Calculated properties

tetragonal HfO2 (P42/nmc) whose cation sites are 6.25% Al and 6.25% Sc and whose O sites are 3.12% vacant for charge compensation, stress-free, one quasi-random Hf28Al2Sc2O62 cell by DFT (PBEsol) (remark: not checked against measurements; the tetragonal cell is distorted, and is tetragonal only on average) -> mean optical dielectric constant 4.99
charge-compensated Gd-doped tetragonal Hf0.5Zr0.5O2 (P42/nmc) with Gd on 6.25% of cation sites and vacancies on 1.56% of O sites, clamped to the polar phase's (111) plane at +2% biaxial strain, in its own lowest orientation, one quasi-random Hf15Zr15Gd2O63 cell by DFT-LDA (remark: not checked against measurements; the tetragonal cell is distorted, and is tetragonal only on average) -> mean optical dielectric constant 5.25
P21/c Hf0.5Zr0.5O2 with 12.5% of the cations replaced by Lu and 12.5% by Ta, stress-free, one quasi-random Hf12Zr12Lu4Ta4O64 cell by r2SCAN+rVV10 (remark: not checked against measurements) -> mean optical dielectric constant 4.78
polar Pca2₁ phase of Hf0.5Zr0.5O2 with 12.5 cat.% Sc and 12.5 cat.% Nb, stress-free, one quasi-random Hf12Zr12Sc4Nb4O64 cell by DFT-LDA (remark: not checked against measurements) -> mean optical dielectric constant 5.56
monoclinic P21/c polymorph of ZrO2 doped with lanthanum (6.25% of metal sites, each cation plane normal to the polar phase's b axis filled before the adjacent one is started) and compensated by oxygen vacancies (1.56% of oxygen sites), stress-free, Zr30La2O63 cell by r2SCAN+rVV10 (remark: not checked against measurements) -> mean optical dielectric constant 4.88
charge-compensated Al-doped tetragonal HfO2 (P42/nmc) with Al on 12.5% of cation sites and vacancies on 3.12% of O sites, clamped to the polar phase's (111) plane at 0% biaxial strain, in its own lowest orientation, one quasi-random Hf28Al4O62 cell by r2SCAN meta-GGA (remark: not checked against measurements; the tetragonal cell is distorted, and is tetragonal only on average) -> mean optical dielectric constant 4.44
O-deficient, Bi-doped monoclinic Hf0.5Zr0.5O2 (P21/c), 12.5% of cation sites holding Bi and 3.12% of O sites empty for charge neutrality, stress-free, one quasi-random Hf14Zr14Bi4O62 cell by DFT (PBEsol) (remark: not checked against measurements) -> mean optical dielectric constant 5.28
Pca2_1 HfO2:(Al,Ti) with 6.25% Al and 3.12% Ti on the cation sublattice and 1.56% charge-compensating V_O on the O sublattice, stress-free, one quasi-random Hf29Al2TiO63 cell by r2SCAN meta-GGA (remark: not checked against measurements) -> mean optical dielectric constant 4.65